formula & space group & functional & remark & formation energy referenced to the P2/c phases of HfCl$_4$ and ZrCl$_4$ [meV atom⁻¹] \\
\hline
ordered Hf$_{0.5}$Zr$_{0.5}$Cl$_4$ & P2 & r2SCAN meta-GGA & doubtful: it includes the strain energy of another functional's geometry & -0.197 \\